First-principles data

antiparallel bilayer of SnS2 on ZrS2 midway between AbC AcB and AbC BaC stacking, anion positions in capital letters, lowest plane first, strained to remove the lattice mismatch / r2SCAN+rVV10 (remark: not checked against measurements) / energy relative to AbC AcB stacking 19.65 meV per unit cell / interlayer spacing between the facing atomic planes 3.166 Å / electrostatic potential step (vacuum above minus below) 23.7 mV
antiparallel bilayer of SnSe2 on HfSe2 midway between AbC AcB and AbC BaC stacking, anion positions in capital letters, lowest plane first, strained to remove the lattice mismatch / optB86b-vdW (remark: not checked against measurements; sensitive to the choice of valence shells) / energy relative to AbC AcB stacking 19.52 meV per unit cell / interlayer spacing between the facing atomic planes 3.176 Å
HfS2/HfS2 bilayer in AbC CbA registry with the top layer rotated in plane by 180°, under +4% biaxial strain, stacking listed bottom to top, anions in uppercase / r2SCAN+rVV10 (remark: not checked against measurements) / energy relative to AbC AcB stacking 65.18 meV per unit cell / interlayer spacing between the facing atomic planes 3.641 Å
anti-aligned SnS2-on-HfS2 bilayer in the AbC BaC registry, anion positions in capital letters, lowest plane first, strained to remove the lattice mismatch / DFT (LDA) (remark: not checked against measurements) / energy relative to AbC AcB stacking 17.58 meV per unit cell / interlayer spacing between the facing atomic planes 2.918 Å / electrostatic potential step (vacuum above minus below) -64.4 mV / interlayer shear mode of rigid layers 13.4 cm-1 / interlayer breathing mode of rigid layers 32.3 cm-1
SnSe2/SnSe2 bilayer in AbC CbA registry with the top layer rotated in plane by 180°, atomic planes listed from the bottom, A/B/C for anions and a/b/c for cations / optB86b-vdW (remark: not checked against measurements; sensitive to the choice of valence shells) / energy relative to AbC AcB stacking 107.40 meV per unit cell / interlayer spacing between the facing atomic planes 3.798 Å
180°-twisted SnS2 bilayer shifted halfway from AbC AcB to AbC BaC stacking, under -4% biaxial strain, stacking listed bottom to top, anions in uppercase / optB86b-vdW (remark: not checked against measurements; sensitive to the choice of valence shells) / energy relative to AbC AcB stacking 14.31 meV per unit cell / interlayer spacing between the facing atomic planes 3.143 Å
PtS2/PtS2 bilayer in AbC CbA registry with the top layer rotated in plane by 180°, under +4% biaxial strain, stacking listed bottom to top, anions in uppercase / r2SCAN+rVV10 (remark: not checked against measurements) / energy relative to AbC AcB stacking 122.34 meV per unit cell / interlayer spacing between the facing atomic planes 3.726 Å
HfSe2/HfSe2 bilayer in AbC CbA registry with the top layer rotated in plane by 180°, under +2% biaxial strain, stacking listed bottom to top, anions in uppercase / optB86b-vdW (remark: not checked against measurements; sensitive to the choice of valence shells) / energy relative to AbC AcB stacking 69.34 meV per unit cell / interlayer spacing between the facing atomic planes 3.643 Å
antiparallel bilayer of ZrSe2 with its upper layer shifted 5/12 of the cell's long diagonal from AbC CbA stacking, at +2% biaxial strain, sites lettered from the bottom, anions in capitals, AbC AcB is at 1/3 / r2SCAN+rVV10 (remark: not checked against measurements) / energy relative to AbC AcB stacking 7.72 meV per unit cell / interlayer spacing between the facing atomic planes 3.216 Å / electrostatic potential step (vacuum above minus below) 33.6 mV
an antiparallel bilayer of SnSe2 on ZrSe2 in AbC CbA stacking, sites lettered from the bottom, anions in capitals, strained to a common lattice / rev-vdW-DF2 (remark: not checked against measurements; sensitive to the choice of valence shells) / energy relative to AbC AcB stacking 82.03 meV per unit cell / interlayer spacing between the facing atomic planes 3.617 Å